At the r2SCAN level, the Ge_2O≡Ge• dangling bond with added SH, near the HfO2/Ge(001) interface (0.3 Å deep in Ge, interface 2, bottom Ge(001)/HfO2 interface) (remark: one site in one model; the site was built around H, so may be tight; a lower structure may be missing; a nearby site is lower; a lower state of another sort isn't counted; not checked against measurements) shows a passivation reaction energy (negative if exothermic) exchanging atoms with orthorhombic S8 and H2 molecules (Fermi level at mid-gap of Ge) of 0.17 eV and a passivation reaction energy (negative if exothermic) from H2S, releasing 1/2 H2 (Fermi level at mid-gap of Ge) of 0.45 eV. At the HISS level, an As dangling bond backed by one each of As, Ga and In, with a SH group added, near the interface of Al2O3 on As-terminated In0.5Ga0.5As(001) (depth 1.3 Å in In0.5Ga0.5As from interface 2, between its lower As-terminated (001) face and Al2O3) (remark: one site in one model; the site was built around H, so may be tight; a lower structure may be missing; the passivant also bonds to other atoms; a nearby site is lower; a lower state of another sort isn't counted; not checked against measurements) shows a passivation reaction energy (negative if exothermic) exchanging atoms with orthorhombic S8 and H2 molecules (Fermi level at mid-gap of In0.5Ga0.5As) of -0.38 eV and a passivation reaction energy (negative if exothermic) from H2S, releasing 1/2 H2 (Fermi level at mid-gap of In0.5Ga0.5As) of 0.12 eV.